First-principles data

Within GGA-PBEsol, BaCu₂SnS₃Se (P1, triclinic) is found to have a calculated electronic band gap of 0.76 eV. When BaCu2SnS3Se (P31) is measured, the band gap is 1.8 eV. CsGaTe2 (C2/c) was studied in r²SCAN, where its calculated electronic band gap equals 1.76 eV. Heusler Co₂FeIn (Fm3̄m, cubic) was studied in HSE, where its calculated electronic band gap equals 0.00 eV. SrZnAsH (P3m1, trigonal) was studied in revTPSS, where its hole conductivity effective mass (directional harmonic mean) equals 0.451 m_e. stannous oxide (Pca2₁, orthorhombic) was studied in HSE, where its calculated direct gap Eg,dir equals 2.787 eV. Experiment gives SnO (P4/nmm) a smallest direct gap of 2.27 eV. Within MACE-MPA-0 (machine-learned potential), Ag₂ZnSiS₂Te₂ (Fmm2, orthorhombic) is found to have a GH of 11.64 GPa, an E_Hill of 32.13 GPa, a highest zone-center phonon frequency of the computed cell of 403.1 1/cm, a polycrystalline Poisson's ratio ν (Hill average) of 0.380, a speed of sound (longitudinal, polycrystalline) of 3.452 km s⁻¹ and a transverse elastic wave velocity in the polycrystal of 1.520 km s⁻¹. Heusler TiFe2Sn (Fm-3m) (+3.6% shear strain between [001] and [110]) was studied in HSE, where its calculated direct gap Eg,dir equals 1.479 eV, its ΔE vs. the undeformed cell equals 8.149 meV atom⁻¹ and its shear component of the stress tensor equals 5.474 GPa. Within vdW-DF3-opt2, ZrPt2S3Se3 (P3m1) is found to have a near-Fermi-level density of states (DOS, window half-width ≈ 0.2 eV) of 0.090 states/eV per atom.